| Formula | Symmetry | System | Theory | Remark | e²qQ/h of ²⁷Al [MHz] | ∫(ρ↑ − ρ↓) dV over the atom's Voronoi cell [electrons] |
|---|---|---|---|---|---|---|
| wurtzite aluminum nitride | No. 186 | N_{Al}, charge -1, spin 1/2, about Cs symmetry, nucleus: Al with 4 N at 1.85 to 1.92 Å, 2.98 Å from the atom with the most spin, mean of 2 alike | PBEsol on HSE06 geometries | - | 5.67 | 0.006 |
| α-alumina | No. 167 | Mg_{Al}, charge 0, spin 1/2, about C1 symmetry, nucleus: Al with 6 O at 1.85 to 1.95 Å, 1.94 Å from the atom with the most spin | DD-PBE0 on HSE06 geometries | - | 4.63 | -0.005 |
| HfZrO₄ (HZO) | No. 7 | Al_{Hf}, polar orthorhombic phase, Hf and Zr in alternate (001) planes, charge 0, spin 1/2, about C1 symmetry, nucleus: Al with 6 O at 1.90 to 2.00 Å, part of the defect, 1.97 Å from the atom with the most spin | r²SCAN on HSE06 geometries | a lower, rearranged state exists | 3.03 | -0.009 |